| Crystal | Symmetry | Case | Theory | Remark | Electron work function [eV] |
|---|---|---|---|---|---|
| Cu₂AuPd₂(001) surface | #12 | 12.9 Å thick film | TASK | - | 3.98 |
| TiAuAl | I4mm | (110) surface, 8.3 Å film | PBEsol | - | 4.39 |
| La2Rh2Pd | P4/mbm | (100) surface, 7.4 Å film | PBEsol | - | 2.86 |
| ZnTi₃N(101̄0) surface | #194 | 19.6 Å thick film | PBEsol | - | 4.34 |
| Sn₂Ca | - | (101̄0) slab, with a thickness of about 12 Å | PBEsol | doubtful | 4.38 |
| Ta2NbP | Cmcm | (010) surface, 4.8 Å film | PBEsol | - | 4.38 |
| NiPt₂(100) surface | #139 | 8.1 Å thick film | HSE06 | - | 4.78 |
| Nb₂TaC₃(100) surface | #129 | 6.3 Å thick film | HISS+SOC | - | 4.18 |
| RhCo2 | P4/nmm | (100) surface, 6.5 Å film | optPBE-vdW | - | 4.70 |
| AlInZr₂(100) surface | #119 | 10.4 Å thick film | TM | - | 3.86 |
| Zr2SeTe3 | P-3m1 | sheet, 3 layers | LDA | - | 5.25 |
| ScAs | - | (001) slab, ≈14 Å thick, Sc → Lu substitution at the outermost Sc sites | r²SCAN+SOC | - | 4.11 |
| VRuCoGa | P4mm | (110) surface, 8.4 Å film | rev-vdW-DF2 | - | 4.92 |
| HfCoGe | Pnma | (001) surface, 7.1 Å film | HISS | - | 3.91 |
| Ag₃Rh₂Mg₄(101̄0) surface | #164 | 7.7 Å thick film | optB86b-vdW | - | 4.08 |
| Zn₂Pd₃Pt₂(100) surface | #12 | 4.4 Å thick film | mBEEF | - | 4.84 |
| Ta₂Hf₂C₃(112̄0) surface | #160 | 8.0 Å thick film | r2SCAN | - | 3.46 |
| CoLaGe₂(001) surface | #63 | 8.4 Å thick film | PBEsol | - | 3.97 |
| Ba2LaAg6 | - | (10-10) film, about 7 Å thick ({11-20} on the underlying hexagonal axes), with Hg for the outermost Ag | HSE06 | - | 3.10 |
| Y3RhPd2In2Sn | Amm2 | (010) surface, 19.7 Å film | r2SCAN | - | 3.53 |
| TiZrTaSe6 | - | sheet | optPBE-vdW | - | 5.26 |
| IrCaB(100) surface | #12 | 10.5 Å thick film | r2SCAN | - | 4.08 |
| TiZrSi(100) surface | #129 | 9.4 Å thick film | PBEsol | - | 3.81 |
| RuSrSb₂(100) surface | #129 | 10.9 Å thick film | optB86b-vdW | - | 4.12 |